formula  symmetry  case  theory  remark  result
Al3 Ga1 O8 Zn2  Cm, No. 8  -  r2SCAN  -  mean Ga-site bond distance (CN = 6) 2.045 Å
Fe3 Ni2 Pt1  Cmmm, No. 65  +3.6% shear strain between [001] and [100]  PBEsol  -  N(E) within ~0.2 eV of E<sub>F</sub> 0.626 states/eV per atom; spin polarization near E<sub>F</sub> -39.51 %; largest local magnetic moment (spin contribution) 2.696 Bohr magnetons; total energy per atom referenced to zero strain 6.683 meV per atom; shear stress τ 5.055 GPa
Al4 Ga1 In1 N2  P-6m2, No. 187  -  MS0  -  volume per atom 13.4 Å³/atom
Cr3C  Pnma  -  PET-OMat-S (machine-learned potential)  -  shear modulus (VRH average) 141.6 GPa; VRH-averaged elastic modulus E 361.8 GPa; Poisson's ratio (Voigt–Reuss–Hill average) 0.278; longitudinal wave speed c<sub>L</sub> in a polycrystal 8.003 km s⁻¹; S-wave velocity of the polycrystalline material 4.439 km s⁻¹; Debye temperature from elastic constants 690.1 K
γ-MnS  -  spins up-up-down-down  HSE06  -  computed VBM–CBM gap 2.55 eV
NbCuTe2  P21/m  -  PBEsol+DMFT  -  computed VBM–CBM gap 0.00 eV
Hg2 Se1 Te1  I2<sub>1</sub>2<sub>1</sub>2<sub>1</sub>, No. 24  -  r2SCAN  -  D<sub>calc</sub> 7.769 g/cm³; mean nearest-neighbour distance 2.715 Å; a-axis lattice constant 6.379 Å; cell length b 6.400 Å; c-axis lattice parameter 25.45 Å
Co6 Ti1 W1  Fm-3m, No. 225  -  PET-OMat-S (machine-learned potential)  -  bulk modulus B<sub>0</sub> 212 GPa
Ta3W2Mo3  Pmmm  +2% biaxial strain in the (001) plane  r2SCAN  -  N(E) within ~0.2 eV of E<sub>F</sub> 0.518 states/eV per atom; total energy per atom referenced to zero strain 18.97 meV per atom; mean in-plane stress (negative in compression) 9.027 GPa
Ni2 Si3 V1  P-4m2, No. 115  -  v2-sregTM  -  N(E) within ~0.4 eV of E<sub>F</sub> 0.616 states/eV per atom
Al1 Os1 Ru1 Zr1  F-43m, No. 216  -  PBEsol  -  C44 93.99 GPa; Poisson's ratio (Voigt–Reuss–Hill average) 0.318; longitudinal wave speed c<sub>L</sub> in a polycrystal 5.539 km s⁻¹; S-wave velocity of the polycrystalline material 2.860 km s⁻¹; Debye temperature from elastic constants 384.6 K
Ca1 Cr1 Rh2  P4/mmm, No. 123  at 6 GPa  LDA  doubtful  volume per atom 14.5 Å³/atom
In1 Pd2 Pt3  Fddd, No. 70  at 5 GPa  r2SCAN  -  longest center-to-vertex distance in the In coordination polyhedron 2.833 Å; volume change -2.231 %
Hf3 N6 W1 Zr2  P3m1, No. 156  -  HSE06  -  computed VBM–CBM gap 0.00 eV
Ga1 O3 Sn1  P-31m, No. 162  -  vdW-DF3-opt1  -  electron effective mass m* 0.22 m_e
beta-O  R-3m  at 0.5 GPa  optB88-vdW  -  largest local magnetic moment (spin contribution) 1.000 Bohr magnetons
Ag2 Al1 Zn5  Pbam, No. 55  +3% biaxial strain in the (010) plane  r2SCAN  doubtful  total energy per atom referenced to zero strain 9.916 meV per atom
MnGaAl3  Imma  no spin  PBEsol  -  volume per atom 15.1 Å³/atom
Ag2ZnSiSSe3  Cm  -  M06  -  computed VBM–CBM gap 2.17 eV
C<sub>4</sub>H<sub>9</sub>N  P2<sub>1</sub>/c, No. 14  +2.25% shear strain between [100] and [010]  CAM-B3LYP  doubtful: the cell may not be fully relaxed  computed min. direct gap 8.680 eV
PtLi8  I4/mmm  -3.6% biaxial strain in the (001) plane, other dimensions held  PBEsol  -  N(E) within ~0.2 eV of E<sub>F</sub> 0.389 states/eV per atom; total energy per atom referenced to zero strain 8.212 meV per atom; mean in-plane stress (negative in compression) -1.889 GPa
Ge1 S5 Sr4  I4/m, No. 87  -  HSE06  -  D<sub>calc</sub> 3.706 g/cm³; mean nearest-neighbour distance 2.895 Å; a-axis lattice constant 9.379 Å; c-axis lattice parameter 5.942 Å; mean Ge-site bond distance (CN = 6) 2.889 Å
Mn6Al2BC  R-3m  -  PET-OMat-S (machine-learned potential)  -  ΔH<sub>f</sub> -0.21 eV/atom
Al3 Ru4 Ta1  Cmmm, No. 65  -  PBEsol  doubtful  N(E) within ~0.4 eV of E<sub>F</sub> 0.531 states/eV per atom